Simulation summary

Formula & Case & Functional & Remark & Lower bound on log10(r$_{uptake}$ on Ru(0001) / r$_{uptake}$ on SiO$_{2}$) at 150 °C & Upper bound on log10 of the uptake-rate ratio, Ru(0001) to SiO$_{2}$, at 150 °C \\
\hline
bare Ru(0001) versus amorphous SiO2 with 4.1 OH per nm² & initial uptake of bis(acetylacetonato)dicarbonylruthenium after the inhibitor aniline (100 Pa; a layer with a one-molecule gap in each cell wherever it stays), precursor at 10 Pa & transition-state theory on rev-vdW-DF2//r²SCAN+rVV10 (no better than guessing on published processes) & this method missed its lab check on sticking probabilities; first steps on ideal surfaces, not a film's selectivity; one patch of a glass that a learned potential made; the limits are for a further step that takes 1 s or no time; the slab has a lower form; this approach missed its lab check on selectivity; uptake on Ru(0001) may be too high; uptake on SiO2 is rough & 6.8 & 12.8 \\